DFT results

Compound & Space group & Case & Method & Remark & Result \\
\hline
Mg$_2$TiRh$_5$B$_2$ & P4/mbm & (100) surface plane, Rh termination above Mg & r²SCAN & - & shift of the outer Rh atoms toward the vacuum, relative to the slab midplane -0.23 Å \\
stibnite Sb2S3 & Pnma & interstitial Sb, in the growth that favours it most & r2SCAN+rVV10 with HSE06 band edges & - & formation energy (E$_F$ = E$_g$/2) 1.58 eV \\
monoclinic HfO$_2$ & - & carbon-vacancy pair ($\mathrm{C_{O}}$–$\mathrm{Va_{O}}$) & PBE0 & C_O–v_O(+8) may not be converged; the host may rearrange around C_O(+6); C_O(+6) may not be converged & pairing energy (> 0 is attractive) for ($\mathrm{C_{O}}$–$\mathrm{Va_{O}}$)$^{••••••••}$ from $\mathrm{C_{O}}^{••••••}$ + $\mathrm{Va_{O}}^{••}$ -2.38 eV \\
antiperovskite Mn$_3$PtN & Pm-3m & (111) surface plane, N termination above Mn$_3$Pt & r²SCAN & - & vacuum work function 5.19 eV \\
hexagonal Ga$_2$S$_3$ & - & phosphorus substitutional on sulfur ($\mathrm{P_{S}}$), Wyckoff 6a (0.0, 0.35, 0.87), at the chemical potential limit that most favors the defect & r2SCAN with HSE06 band edges & - & formation energy (charge +1, Fermi level at VBM) 1.13 eV; formation energy (charge 0, Fermi level at VBM) 1.33 eV; formation energy (charge -1, Fermi level at VBM) 2.18 eV \\
MgSnP2 & I-42d & (101) surface, ending in half a plane of P over Mg, P and Sn, from the bulk band edges & HSE & - & valence band maximum below the vacuum level 5.19 eV \\
chalcopyrite CuGaTe$_2$ & I-42d & vacant copper site ($\mathrm{Va_{Cu}}$) & HSE & - & acceptor level (0/-) above E$_v$ 0.03 eV; acceptor level (0/-) below E$_c$ 1.37 eV \\
SrCa$_2$Te$_3$ & Immm & vacant calcium site ($\mathrm{Va_{Ca}}$) & r2SCAN+rVV10 with HSE06 band edges & - & 300 K emission peak width (FWHM) for capture of a CBM electron by the -1 charge state 0.31 eV \\
La$_4$Al$_2$O$_9$ & P2$_1$/c & magnesium substitutional on aluminum ($\mathrm{Mg_{Al}}$), Wyckoff site 4e at 0.15, 0.19, 0.62, growth conditions giving the lowest defect formation energy & r2SCAN with HSE06 band edges & further charges may be stable & formation energy (charge +1, Fermi level at VBM) 1.70 eV; formation energy (charge 0, Fermi level at VBM) 1.64 eV; formation energy (charge -1, Fermi level at VBM) 2.84 eV \\
LiCuCO3 & P21/c & Cu vacancy & r2SCAN with HSE06 band edges & further charges may be stable & zero-phonon line (ZPL) for electron capture at q = 0 2.55 eV; Franck–Condon shift for electron capture at charge 0 0.67 eV; mean phonon energy of the q → q − 1 electron-capture transition with q = 0 90 meV; classical barrier height E$_b$ for radiationless electron capture at defect charge 0 1.32 eV; luminescence band maximum for radiative capture of an electron by the defect with charge 0 1.88 eV; 300 K emission peak width (FWHM) for capture of a CBM electron by the 0 charge state 0.60 eV \\
orthorhombic PdSe$_2$ & Pbca & isolated Mn impurity & r2SCAN+rVV10 & it replaces Pd & solution energy at the solubility limit 0.93 eV; solute-induced volume change 2.2 Å³ per solute atom; magnetic moment m of the solute 4.2 μ_B \\
Ti$_2$GeSi$_3$ & Pmmn & (010) surface plane, Ti$_2$GeSi$_3$ termination above Ti$_2$GeSi$_3$ & r²SCAN & - & vacuum work function 4.49 eV \\
diamond cubic Si & Fd-3m & interstitial C next to interstitial O & HSE & - & pairing energy (> 0 is attractive) for ($\mathrm{C_{i}}$–$\mathrm{O_{i}}$)$^{•}$ from $\mathrm{C_{i}}^{•}$ + $\mathrm{O_{i}}^{×}$ 1.61 eV; pairing energy (> 0 is attractive) for ($\mathrm{C_{i}}$–$\mathrm{O_{i}}$)$^{×}$ from $\mathrm{C_{i}}^{×}$ + $\mathrm{O_{i}}^{×}$ 1.55 eV \\
Heusler Rh$_2$CuSn & - & isolated Zn impurity & r²SCAN & it replaces Cu & solution energy at the solubility limit -0.24 eV; solute-induced volume change 1.2 Å³ per solute atom \\
Ba8In8O19 & Cm & Ba vacancy, site 4b at 0.02 0.36 0.99, in the growth that favours it most & r2SCAN with HSE06 band edges & further charges may be stable & formation energy (E$_F$ = E$_g$/2) 4.36 eV \\
Au$_4$SnSb$_3$ & Pm-3m & (111) surface plane, SnSb$_3$ termination above 4 Au and, on the other side, 4 Au termination above SnSb$_3$ & r²SCAN & - & mean specific surface energy 0.82 J/m2; isotropic part of the mean tensile surface stress -0.6 N/m \\
Ba5Sb3 & P63/mcm & (0001) surface, ending in half a plane of Ba over Ba3Sb3, from the bulk band edges & HSE & - & conduction band minimum below the vacuum level 1.67 eV \\
GaAs & - & gallium-lithium pair ($\mathrm{Ga_{As}}$–$\mathrm{Li_{i}}$) & HSE & - & pairing energy (> 0 is attractive) for E$_F$ at the VBM 0.07 eV; pairing energy (> 0 is attractive) for E$_F$ at midgap 0.84 eV; pairing energy (> 0 is attractive) for E$_F$ at the CBM 0.88 eV; pairing energy (> 0 is attractive) for neutral defects 1.47 eV \\
InGa$_7$O$_{12}$ & P-1 & magnesium substitutional on indium ($\mathrm{Mg_{In}}$) & r2SCAN with HSE06 band edges & further charges may be stable & acceptor level (0/-) above E$_v$ 1.36 eV; acceptor level (0/-) below E$_c$ 2.57 eV \\
rock-salt ScSe & Fm-3m & - & r²SCAN & - & first-neighbor distance r(Sc–Se) 2.73 Å \\
HfSiO4 & I41/amd & N on O's site next to Y on Hf's site & HSE & N_O–Y_Hf(+4) may not be converged; the host may rearrange around N_O–Y_Hf(+4); shallow levels aren't counted & maximum stable charge 4 e \\
Au$_3$TaTe$_4$ & P-43m & (110) surface plane, a half layer of Au$_2$Te$_2$ termination above AuTaTe$_2$ & r2SCAN+rVV10 & - & shift of the outer Te atoms toward the vacuum, relative to the slab midplane -0.03 Å; shift of the outer Au atoms toward the vacuum, relative to the slab midplane -0.37 Å \\
ScFe$_4$Al & F-43m & (100) surface plane, a half layer of Sc termination above 2 Fe & r²SCAN & - & shift of the outer Sc atoms toward the vacuum, relative to the slab midplane -0.09 Å \\
Bi$_4$SnS$_7$ & P-3m1 & (0001) surface plane, S termination above Bi, S and Sn, from the bulk band edges & r2SCAN+rVV10 & - & valence band maximum below the vacuum level 6.10 eV \\